When monoclinic Bi3 Cs3 S1 Se3 Te2 [Cm] is calculated with hybrid DFT (HSE06), the calculated E_g^dir is 1.650 eV.
We ran r²SCAN+D3(BJ)-ATM on trigonal Ag1 Te2 Y1 [P-3m1] and found that its calculated E_g^dir is 1.398 eV.
We ran TM on monoclinic F3 W1 [C2/m] and found that its calculated E_g^dir is 0.551 eV.
We ran hybrid DFT (HSE06) on tetragonal ordered Sn0.5Ge0.25Si0.25 [P-4m2] (-0.5% biaxial strain in the (001) plane) and found that its calculated E_g^dir is 0.658 eV.